Calculated properties

We ran SCAN+rVV10 on CdHg2C3N6 (space group No. 12) (remark: doubtful: the cell and its end members may not have kept one structure) and found that its ΔE_mix vs. R-3m CdCN2 and R-3m HgCN2 is -0.522 meV per atom.